Computed values

According to DFT (PBEsol), B diffusion along the Σ5 (001) twist grain boundary in bcc Mo (remark: the same calculation in r2SCAN missed its lab check) has a migration activation energy E_m of the B interstitial along [310] of 1.81 eV and a migration activation energy E_m of the B interstitial along [-130] of 1.81 eV.

According to DFT (r2SCAN), oxygen trapped by the zirconium vacancy in zirconium disilicide [Cmcm] (O next to 2 Si) (remark: not checked against measurements) has a vacancy trapping energy of interstitial oxygen neglecting zero-point energy (positive when trapping is favorable) of 0.67 eV and a ZPE-corrected binding energy of interstitial oxygen to the vacancy (positive for attraction) of 0.68 eV.

According to DD-PBE0 + transition-state theory with r2SCAN prefactors, an interstitial N2 molecule in a-InGaZnO of composition In:Ga:Zn = 3:1:2 (mean over sites beside voids) (remark: a learned potential made the glass; not checked against measurements; a lower hop is often missed; one hop doesn't show how mobile it is) has a common logarithm of the N2 jump rate over the lowest barrier, per second, 100 °C, charge state 0 of -10.4, a common logarithm of the N2 jump rate over the lowest barrier, per second, 250 °C, charge state 0 of -3.9 and a common logarithm of the N2 jump rate over the lowest barrier, per second, 400 °C, charge state 0 of -0.3.

According to ωB97X-D3(BJ), gaseous Mo(vtms)(CO)5 (name: pentacarbonyl(vinyltrimethylsilane)molybdenum) has a length of the shortest bond between central Mo and ligand C of 2.003 angstrom, a maximum centre-to-ligand Mo–C distance of 2.430 angstrom, a C-Mo-C bond angle (min.) of 86 deg, a largest angle subtended at Mo by two C atoms of 178 deg, a smallest C-Mo-vtms angle of 87 degrees and a largest C-Mo-vtms angle of 177 degrees.

At the r2SCAN with a full core hole level, an O atom (of a hydroxyl; neighbours Zn at 2.08 Å (which has 4 O), Zn at 2.08 Å (4 O), In at 2.17 Å (6 O); H at 0.987 Å; 0.99 Å from the defect) at interstitial H (charge +1; as a hydroxyl; nearest metals Zn at 2.5 Å, Zn at 2.5 Å, In at 2.6 Å, In at 2.7 Å and In at 2.8 Å) in a-In–Ga–Zn–O with cation ratio In:Ga:Zn = 1:3:2 (remark: such values missed their lab check; a learned potential made the glass) shows an O K-edge absorption onset shift relative to the same atom without the defect of 2.23 eV and an O K-edge absorption centroid shift relative to the same atom without the defect of 0.95 eV.

According to DD-PBE0 on HSE06 geometries, a defect pair of Si replacing B and O replacing N in h-boron nitride [P6_3/mmc] (at the measured lattice, charge +1, spin 1/2, about Cs symmetry) has an integrated spin density summed over all B sites of 0.08 electrons, an integrated spin density summed over all N sites of 0.27 electrons, an integrated spin density summed over all O sites of 0.07 electrons and an integrated spin density summed over all Si sites of 0.58 electrons.

At the DFT (r2SCAN) level, an O atom in an interstitial position near the boundary between orthorhombic HfO2(100) and amorphous SiO2 (0.1 Å into the orthorhombic HfO2 from interface 1, bonded to 4 Hf at charge +1, bonded to 3 Hf at charge -2) (remark: one site in one model; the defect moves or rebonds away from this site; its depth differs with its charge; the same calculation in HSE06 missed its lab check) shows a CTL (0/-2) relative to the o-HfO2 VBM of 1.79 eV.

According to PBE0-D3(BJ)/SMD//B3LYP-D4, the aqueous oxidation of the Si-Si bond of Si(OH)3-Si(OH)3 (a cluster model of silicon) by HO2⁻ (3 further explicit waters, etchant at 1 mol/L, multistep oxidation) (remark: this method missed its lab check; the change with temperature is unreliable) has a lg(k/s⁻¹) per bond from Eyring theory at 80 °C and c(etchant) = 1 mol/L of 8.7.

At the hybrid DFT (HSE06) level, Mg- and Nb-codoped o-ZrO2 (Pca2₁), Mg at 6.25% and Nb at 12.5% of the cation sublattice (stress-free, one quasi-random Zr26Nb4Mg2O64 cell, single domain, axis 1 the long one and 3 along the polarization as counted from fluorite) (remark: not checked against measurements) shows a piezoelectric charge coefficient (d33) of -1.9 pm/V, a piezoelectric charge coefficient (d31) of -10.0 pm/V, a piezoelectric charge coefficient (d32) of -2.4 pm/V, a piezoelectric charge coefficient (d15) of -6.9 pm/V, a piezoelectric charge coefficient (d24) of 8.6 pm/V and an effective piezoelectric coefficient d33,f of a clamped film along c of -4.41 pm/V.

At the PBEsol on HSE06 geometries level, a defect pair of S replacing O and C replacing Si in low quartz (silicon dioxide) (charge +1, spin 1/2, about C1 symmetry, nucleus: O with 2 Si at 1.61 to 1.62 Å, 2.96 Å from the atom with the most spin) shows an isotropic hyperfine parameter a for ¹⁷O of -0.23 MHz, a ¹⁷O anisotropic HFCC A_aniso (A∥ = A_iso + 2A_aniso) of -4.96 MHz, a nuclear quadrupole coupling constant of ¹⁷O of -4.78 MHz and a spin-up minus spin-down electron count in the atom's Voronoi cell of 0.029 electrons.

At the r2SCAN ΔSCF level, an O atom (neighbours Zn at 1.89 Å (which has 4 O), Zn at 1.94 Å (3 O), In at 2.08 Å (5 O); 2.73 Å from the defect) at an O vacancy with one H 3.0 Å away (charge -1; as H on metal; the missing O was bonded to 1 In and 3 Zn; the metals nearest to the vacant site are Zn at 1.4 Å, Zn at 1.5 Å, In at 2.1 Å, Zn at 2.5 Å and Zn at 3.2 Å) in amorphous In-Zn oxide (In:Zn = 1:3) (remark: not checked against measurements; a learned potential made the glass; it may ionize in a larger cell; metals trap two of the electrons, and in HSE06 such forms are almost never as stable as charge +1; without the cell's charged background, about 0.2 eV higher per unit of positive charge) shows an O 1s core-level binding energy shift relative to the O average in the defect-free film of -0.86 eV.

According to DFT (PBEsol), F diffusion along the coincidence interface of Rh(111) with bcc Ta(110) (matched at 6:5 surface cells, rotated by 19.5°, Ta strained by -0.4% and -2.4%) (remark: the same calculation in r2SCAN missed its lab check; an idealized interface; metastable, as the host can rebuild around the defect) has a Q along [1-21] (formation + migration) of 2.24 eV.

According to hybrid DFT (HSE06), W on Al's site in wurtzite AlN [P63mc] (charge +1, spin 1, about C3v symmetry, nucleus: Al with 4 N at 1.89 to 1.91 Å, 3.26 Å from the atom with the most spin, mean of 3 alike) has a spin-up minus spin-down electron count in the atom's Voronoi cell of 0.012 electrons, a s-orbital spin population in the atom's PAW sphere of 0.002 electrons, a p-projected spin magnetization within the atom's PAW sphere of 0.005 electrons and an integrated d spin density inside the atomic PAW sphere of 0.002 electrons.

At the r2SCAN on HSE06 geometries level, a defect pair of Li in an interstitial position and Fe replacing Ga in gallium(III) nitride (charge +1, spin 5/2, about Cs symmetry, nucleus: N with 3 Ga at 1.94 to 1.95 Å and 1 Fe at 1.97 Å, 1.97 Å from the atom with the most spin) shows a ¹⁴N nuclear quadrupole coupling constant of -0.66 MHz and a spin-up minus spin-down electron count in the atom's Voronoi cell of 0.189 electrons.

At the DFT (PBEsol) level, randomly placed I atoms on W sites in W [Im-3m] (6.0 per 100 lattice sites) shows a d_min(I–I) of 3.03 angstrom, a shortest I–W distance of 2.58 angstrom and a d_min(W–W) of 2.62 angstrom.

According to r2SCAN+rVV10, the tetragonal (P42/nmc) phase of ZrO2 doped with Ho on 18.8% of cation sites, with 4.69% of the O sites vacant for charge compensation (stress-free, one quasi-random Zr26Ho6O61 cell) (remark: nearer to cubic than to tetragonal) has an average effective coordination number of Ho of 7.8, an average length of bonds to Ho of 2.323 angstrom, an average effective coordination number of Zr of 6.8, an average length of bonds to Zr of 2.157 angstrom, an average effective coordination number of O of 3.6 and an average length of bonds to O of 2.181 angstrom.

At the RPBE//r2SCAN+rVV10 level, the etch step HCl(g) → Cl (on 1 In) + H (on 1 As) (HCl splitting its H-Cl bond, starting over In and As) on clean InAs(110) (1.57 nm² cell) (remark: not checked against measurements) shows a ΔE_ads prior to reaction (< 0 when bound) of -0.10 eV, a product energy relative to the separated reactants of -0.52 eV and an energy of the same dissociation from the separated reactants to its lowest product found, which may be bonded otherwise than in the equation of -0.69 eV.

According to rev-vdW-DF2, Ru(dmbd)(CO)3(ads) → Ru(CH3C(CH)C(CH2)CH3)(CO)3(ads) + H(ads) on Ru(10-15) bearing 5.9 CO per square nanometre (1.69 nm² cell, dmbd: 2,3-dimethylbutadiene) (remark: this method missed its lab check on clean surfaces' barriers) has a forward barrier E_a,fwd, referenced to the adsorbed reactant of 0.72 eV.

According to r2SCAN+rVV10, a Pca2_1 HfO2 (101) slab in vacuum (8 cation layers) (polar axis c, with 1 × (O replaced by 2 F) on each face per 36 Å² cell) (remark: not checked against measurements; includes the effect of the field from its faces' net charge; the bare film is only metastable; it may have no barrier to the lower form; only metastable) has a reaction energy relative to the bare film per O replaced by 2 F, consuming HF and releasing H2O (negative if favorable) of -3.419 eV.

According to HSE06 on r2SCAN geometries, amorphous Si2N2O with one added Pt atom (Fermi level at mid-gap) (remark: not checked against measurements; a learned potential made the glass; the guest binds to a flaw of the glass in some cells) has a minimum-energy charge state q of 0.00 e.

At the DFT (PBEsol) level, the band of the umbrella of CH3 bonded to Sn (3 modes per cell) at the reacting site before the step O-SnMe3* + H2O → O-SnMe2(OH)* + CH4 (earlier: SnMe4 binds at O-H and loses Me as CH4) on InGaZnO4 (amorphous, surface OH: 6.9 nm⁻²) (1.2 nm² cell) (remark: not checked against measurements; one small patch, and a learned potential made the glass) shows a surface-normal component of the infrared intensity per cell of 4.0 km/mol.

According to DD-PBE0 on HSE06 geometries, substitutional S in silicon (charge +1, spin 1/2, about Td symmetry, nucleus: Si with 4 Si at 2.36 Å, 6.59 Å from the atom with the most spin, mean of 12 alike) (remark: the isotropic part lacks core polarization) has a ²⁹Si Fermi contact term of -3.43 MHz and a ²⁹Si anisotropic hyperfine parameter b (with A∥ = a + 2b) of 0.01 MHz.

According to r2SCAN ΔSCF, an O atom (neighbours Zn at 1.91 Å (which has 4 O), Zn at 1.95 Å (4 O), Zn at 1.99 Å (4 O), Zn at 2.05 Å (4 O)) in amorphous Ga-Zn-O with Ga:Zn = 1:5 (defect-free, quenched sample 7) (remark: not checked against measurements; a learned potential made the glass) has an O 1s core-level binding energy shift relative to the O average in the defect-free film of 0.03 eV.

At the G0W0@ωB97X-D3(BJ)//ωB97X-D3(BJ) level, gaseous Rh(allyl)2 (name: bis(allyl)rhodium) (remark: not checked against measurements) shows a binding energy of occupied level 19, counted from the highest, with levels of like energy grouped of 25.0 eV.